According to optB86b-vdW, Ga2InZnSr [No. 44] (remark: doubtful: it includes the strain energy of another functional's geometry) has an E_form of -0.4 eV per atom.
According to DFT-LDA, AlAuSSe [No. 6] (remark: doubtful: it includes the strain energy of another functional's geometry) has an E_form of -0.4 eV per atom.